DFT results

## monoclinic CdZn$_{3}$Se$_{2}$Te$_{2}$ [Pm], +1.2% biaxial strain in the (001) plane
DFT-r2SCAN results
lattice constant a: 6.035 Å
lattice constant b: 4.278 Å
lattice constant c: 8.480 Å
density: 5.474 g/cm³
mean distance to the nearest neighbour: 2.543 Å
shortest distance from Te to its first shell of neighbours: 2.641 Å

## Sn5CdO6 [Pmm2], -0.5% biaxial strain in the (001) plane
PBE+D3(BJ) results
lattice constant a: 3.836 Å
lattice constant b: 11.35 Å
lattice constant c: 4.681 Å
density: 6.537 g/cm³
mean distance to the nearest neighbour: 2.189 Å
shortest distance from Cd to its first shell of neighbours: 2.248 Å